We ran SOGGA on W6CoNi3Al6 in P-6 (remark: doubtful: it includes the strain energy of another functional's geometry) and found that its formation energy referenced to the P-62m phases of W3Co2Al3 and W3Ni2Al3 is 2.095 meV atom⁻¹.